TePF [P6̄m2] by rev-vdW-DF2 => E_f -0.10 eV atom⁻¹
Mg2ZrSiO6 [R3] by r2SCAN (remark: doubtful: it includes the strain energy of another functional's geometry) => E_f -3.17 eV atom⁻¹
BaSrGa8 [C2/m] by PBE => E_f -0.42 eV atom⁻¹
CoPd₂Si₆ [Immm] by LDA => E_f -0.42 eV atom⁻¹
Sb₂O₃, two-dimensional crystal by MACE-MPA-0+D3(BJ) (machine-learned potential) => E_f -1.39 eV atom⁻¹
AlBN2 [Pmmn] by LDA (remark: doubtful: it includes the strain energy of another functional's geometry) => E_f -1.18 eV atom⁻¹
CaIn₂ [P6₃/mmc] by PBE+D3(BJ) (remark: doubtful: it includes the strain energy of another functional's geometry) => E_f -0.49 eV atom⁻¹
WZrSi2 [Pmc21] by SevenNet-0 (machine-learned potential) => E_f -0.52 eV atom⁻¹